DFT results

trigonal Ba3PbFe2O9 (P-3m1)
functional: r²SCAN+U
average volume of barium atoms by Bader partitioning: 21.0 Å^3
average volume of lead atoms by Bader partitioning: 12.7 Å^3
average volume of iron atoms by Bader partitioning: 7.1 Å^3
average volume of oxygen atoms by Bader partitioning: 12.4 Å^3

hexagonal PtAg3 (P-6m2)
functional: r²SCAN
ratio of absorption cross-section to particle volume for a small sphere suspended in water at wavelengths of 400 to 700 nm: 29 μm²/μm³
ratio of absorption cross-section to particle volume for a small sphere suspended in water at wavelengths of 700 to 1350 nm: 2.5 μm²/μm³

monoclinic Ba6CuAg2 (P2_1/c)
functional: r²SCAN
average volume of barium atoms by Bader partitioning: 44.3 Å^3
average volume of copper atoms by Bader partitioning: 39.8 Å^3
average volume of silver atoms by Bader partitioning: 53.5 Å^3

monoclinic Rb3Ba2PaO6 (C2/m)
functional: r²SCAN
computed SOC-corrected minimum direct gap: 3.54 eV